According to HSE06, Tl2VSCl5 (space group #107) has a volume per atom of 26.7 A^3/atom.
At the PBEsol level, ZrCo5 (space group #216) shows a volume per atom of 12.1 A^3/atom.
At the r2SCAN level, CuZnScSe3 (space group #8) shows a crystallographic density D_x of 4.780 g/cm³, a ⟨d_NN⟩ of 2.447 Å, a lattice parameter a of 7.088 Å, a cell length b of 12.30 Å, a cell parameter along the c axis of 7.022 Å and an interaxial angle β in the conventional cell of 111.2 degrees.
According to PBEsol, La4Pd5In (space group #123) has a volume per atom of 22.3 A^3/atom.
At the LDA level, S (space group #136) (P = 4 GPa) (remark: doubtful) shows a DOS near E_F (about ±0.2 eV) of 0.536 states/eV per atom and a Fermi-surface average of v_F of 5.126 10⁵ m/s.
According to SCAN+rVV10, C13H10N4Te5 (space group C2) (+1.5% biaxial strain in the (010) plane) has a computed lowest direct bandgap of 1.448 eV.
At the PBEsol level, CsCdIrCl6 (space group #149) (keeping the CsMgIrCl6 lattice) shows a ⟨d_NN⟩ of 2.472 Å and a mean distance between the cadmium site and the 6 closest atoms of 2.586 Å.
At the HSEsol level, Cs2CdF4 (space group #139) shows a C44 of 9.77 GPa, a Poisson's ratio from the Hill-averaged bulk and shear moduli of 0.327, a longitudinal sound velocity v_l (polycrystalline) of 3.378 km s⁻¹, a speed of sound (shear waves, polycrystal) of 1.713 km s⁻¹ and an elastic Debye temperature θ_D of 208.8 K.